Calculated properties

crystal & symmetry & functional & remark & result \\
\hline
TaPuO4 & P2/c & r2SCAN & - & Pu-site μ_spin magnitude (incl. SOC) 4.23 Bohr magnetons \\
Cr2Cu5O10 & P-1 & HSE06 & - & calculated E_gap 1.64 eV \\
SnSc5 & Cmmm & r2SCAN & metallic, and in good metals electrons carry most of the heat & bulk-to-shear modulus ratio 1.64; speed of sound (longitudinal) 5.41 km s⁻¹; transverse acoustic velocity 3.14 km s⁻¹; Debye velocity 3.48 km s⁻¹; Debye temperature (ΘD) 361 K; minimum lattice thermal conductivity κ_min 0.79 W/(m·K) \\
SnRhNb6 & Pm-3 & r2SCAN & - & occupation n_5p per Sn atom 2.8; mean energy of the filled tin 5p states measured from the Fermi level -3.71 eV \\
NbMg2Li3O6 & Fddd & HSE06 & - & calculated minimum direct energy gap 5.26 eV; calculated electronic band gap Eg with SOC included 5.26 eV \\
Ag2BaTe2Se6 & P-1 & HSE06 & - & calculated minimum direct energy gap 1.44 eV; calculated electronic band gap Eg with SOC included 1.01 eV; calculated Eg^dir (with SOC) 1.36 eV \\
Zn7V & Fm-3m & r2SCAN & metallic, and in good metals electrons carry most of the heat & κe (Wiedemann–Franz, 300 K) 63 W/(m·K); bulk-to-shear modulus ratio 2.22; speed of sound (longitudinal) 4.34 km s⁻¹; transverse acoustic velocity 2.30 km s⁻¹; Debye velocity 2.57 km s⁻¹; Debye temperature (ΘD) 317 K; minimum lattice thermal conductivity κ_min 0.85 W/(m·K) \\
BaSrAl2Ge2 & P-3m1 & r2SCAN & - & partial DOS of Ba 5d states at EF per eV and Ba atom 0.77; partial DOS of Sr 4d states at EF per eV and Sr atom 0.59; partial DOS of Al 3p states at EF per eV and Al atom 0.32; partial DOS of Ge 4s states at EF per eV and Ge atom 0.021; partial DOS of Ge 4p states at EF per eV and Ge atom 0.16 \\
Al2Au2MgSc & P-3m1 & r2SCAN & - & Re(ε) at 633 nm -3.4; imaginary part of the dielectric function at 633 nm 17 \\
Mg2ZrZn4 & Immm & r2SCAN & - & partial DOS of Zr 4d states at EF per eV and Zr atom 1.33; partial DOS of Zn 3d states at EF per eV and Zn atom 0.009 \\
Al8CuRh2 & C2/m & r2SCAN & - & reflectance dip wavelength 740 nm; dip reflectance 54 % \\
Ni4CBi2 & I4/mmm & r2SCAN & - & average interband dielectric loss factor ε″ over the 800–2500 nm band 38 \\